- intermetallic Ir4Co (#166): vdW-DF2 theoretical E_g 0.00 eV
- Li5AuO2Te (#123): r2SCAN+D3(BJ) theoretical E_g 1.54 eV
- Rb3O4F (#139): HSE06 theoretical E_g 0.00 eV
- Sr2PI (#164): HSE03 theoretical E_g 2.00 eV
- half-Heusler ScAuSn, at 6 GPa: PBEsol theoretical E_g 0.16 eV
- PtSi4C4Sn (P3m1), +1.5% biaxial strain in the (11-20) plane, other dimensions held: r²SCAN theoretical E_g 0.00 eV
- BiGaS3 (bismuth gallium sulfide) (#11): PBEsol theoretical E_g 1.20 eV
- Na2MnSnSe4 (sodium manganese tin selenide) (#82): HSE06 (remark: doubtful: it relaxed to a cell whose proportions differ from the given one's by over 8%) theoretical E_g 2.46 eV